Computed values

Calculations on the (110) surface of Fr2NaAlCl6 [Fm-3m] (10.9 Å film) with sX-LDA yield an E_vac − E_VBM of 7.39 eV.

Calculations on As on the O site (site 4 of 4) in Na2MgH4S2O8 [P-1, No. 2] (1 of 16 replaced) with r²SCAN+D3(BJ) yield a total magnetic moment per cell of 1 Bohr magnetons and a max. atomic spin moment m_s of 0.347 Bohr magnetons.